{"formula": "AuCu₃ (110) surface", "sg": "Pmmm, No. 47", "case": "t_film = 8.6 Å", "xc": "DFT-HSE06", "work function [eV]": 4.76}
{"formula": "Rh₃Ga (111) surface", "sg": "Pm3̄m, No. 221", "case": "t_film = 10.9 Å", "xc": "DFT-PBEsol", "work function [eV]": 5.00}
{"formula": "CaHf4Zn5", "sg": "P4/mmm", "case": "(110) surface, 7.0 Å film", "xc": "HSEsol", "work function [eV]": 4.10}
{"formula": "Mo₃RuCo₂Si₃ (112̄0) surface", "sg": "P3m1, No. 156", "case": "t_film = 7.9 Å", "xc": "SOGGA", "work function [eV]": 4.43}
{"formula": "NbW", "case": "thin (111)-oriented layer, ~7 Å thick, outermost Nb replaced by V", "xc": "r2SCAN+SOC", "remark": "doubtful", "work function [eV]": 4.03}
{"formula": "CsCl-type AgCd (110) surface", "case": "t_film = 9.4 Å", "xc": "DFT-PBEsol", "remark": "doubtful: the cells may differ in a second way, such as a distortion that only some of them made, so their differences needn't come from the stated change", "work function [eV]": 4.45}
{"formula": "SrZn₂AlSi (100) surface", "sg": "I4mm, No. 107", "case": "t_film = 4.2 Å", "xc": "DFT-PBEsol", "work function [eV]": 3.53}
{"formula": "L12 Mn₃Sb (111) surface", "sg": "Pm3̄m, No. 221", "case": "t_film = 8.7 Å", "xc": "DFT-r2SCAN", "work function [eV]": 4.17}